PET-OMat-S (machine-learned potential) gives a (001)-oriented cubic B₁₂U surface [Fm3̄m, no. 225] (11.1 Å film) a surface formation energy of 3.61 J/m².

HSE06 predicts that a (010)-oriented orthorhombic GeNi₂SiTa₂ surface [Pmc2₁, no. 26] (14.1 Å film) (remark: doubtful: it includes the strain energy of another functional's geometry) has a surface formation energy of 2.73 J/m².

PET-MAD-S 1.6 (machine-learned potential) gives a (001)-oriented cubic InNb₄Se₄Te₄ surface [F4̄3m, no. 216] (5.5 Å film) a surface formation energy of 0.24 J/m².

HISS gives a (010)-oriented orthorhombic O₂Te surface [Ima2, no. 46] (13.1 Å film) (remark: doubtful: it includes the strain energy of another functional's geometry) a surface formation energy of 0.37 J/m².

HISS gives the (010) surface of W2B3 [Imm2] (12.3 Å film) (remark: doubtful: it includes the strain energy of another functional's geometry) a surface formation energy of 3.92 J/m².

BLYP predicts that a (010)-oriented orthorhombic CuInS₂ surface [Pnma, no. 62] (9.5 Å film) (remark: doubtful: it includes the strain energy of another functional's geometry) has a surface formation energy of 0.19 J/m².

optB88-vdW predicts that a (100)-oriented monoclinic RuZr₅ surface [C2/m, no. 12] (20.5 Å film) (remark: doubtful: it includes the strain energy of another functional's geometry) has a surface formation energy of 1.74 J/m².

PBEsol gives a (010)-oriented monoclinic AsGePZn surface [Cc, no. 9] (15.7 Å film) a surface formation energy of 0.78 J/m².